Calculated properties

vdW-DF2 run on (110)-oriented intermetallic AuCu2Al surface (space group Pmmm, orthorhombic), 6.6 Å film finished: work function φ = 4.68 eV